Q: What does PET-MAD-S 1.6 (machine-learned potential) give for rhombohedral BInN₂ [R3] (remark: doubtful: it includes the strain energy of another functional's geometry)?
A: The heat of formation is -0.25 eV atom⁻¹.

Task: estimate the DFT-LDA result for RhCuAl [Fmmm] (remark: doubtful: it includes the strain energy of another functional's geometry).
Answer: heat of formation -0.16 eV atom⁻¹